DFT results

Calculations on a (10-11)-oriented Al3Cu2 surface in R-3m (film thickness 9.8 Å) with EAM (force field) yield a surface energy γ of 1.31 J/m2.
With PET-OMAD-S (machine-learned potential), we obtain for the (010) surface of Ag2CuSn in P21/m (6.9 Å film) a surface energy γ of 0.85 J/m2.